First-principles data

MgAl2GeN4 (I-42m) | r²SCAN | 1D u_rms(Mg) at 0 K 0.047 Å | 1D u_rms(Al) at 0 K 0.042 Å | 1D u_rms(Ge) at 0 K 0.032 Å | 1D u_rms(N) at 0 K 0.049 Å
CuAuGa2S4 (I-4), holes | HSE06 + spin-orbit coupling | thermoelectric power at 900 K and a carrier density of 1e+18 cm⁻³ 757 uV/K | thermoelectric power at 900 K and a carrier density of 1e+19 cm⁻³ 558 uV/K | thermoelectric power at 900 K and a carrier density of 1e+20 cm⁻³ 363 uV/K | thermoelectric power at 900 K and a carrier density of 1e+21 cm⁻³ 182 uV/K